Computed values

Task: estimate the r2SCAN result for Gd3Y5O12 [P1] (remark: without LO-TO splitting).
Answer: maximum zone-center phonon frequency (no LO-TO splitting) 583 cm-1